{"compound": "slab of Pca2_1 Hf0.5Zr0.5O2(001) in contact on both sides with the Si face of short-circuited CoSi2(001) electrodes", "system": "8 cation planes thick, ordered alloy, fluorite-type CoSi2 strained to fit the film, abrupt single-domain model, polarization counted from cubic fluorite, with 1/2 O added and 1/2 H added for each outermost cation at its top interface, polarized toward the top interface, at the interface that the polarization points away from", "method": "r2SCAN+rVV10", "remark": "not checked against measurements; the electrode is strained by up to 5.1%; an electrode reconstructed", "density of atomic contacts across the interface between film-side O and electrode-side Si [per nm²]": 7.6, "d_min(O_film–Si_electrode) [Å]": 1.68, "avg. contact length, film O to electrode Si [Å]": 1.68, "density of atomic contacts across the interface between film-side Zr and electrode-side Si [per nm²]": 11.4, "d_min(Zr_film–Si_electrode) [Å]": 3.10, "avg. contact length, film Zr to electrode Si [Å]": 3.28}